Simulation summary

r²SCAN run on TiAg3LiSe2S2 (space group #35) finished: mean interatomic distance between sulfur and its 5 nearest neighbouring atoms = 2.509 Å